{"formula": "Ca2O4Sn", "sg": "Imma", "case": "vacancy on the O sublattice (VO), 8h position, fractional coordinates 0, 0.04, 0.25", "xc": "r2SCAN with HSE06 band edges", "remark": "further charges may be stable", "(2+/+) double donor level above the valence band [eV]": 2.29, "(2+/+) double donor level below the conduction band [eV]": 1.45, "(+/0) donor level above the valence band [eV]": 2.57, "(+/0) donor level below the conduction band [eV]": 1.16}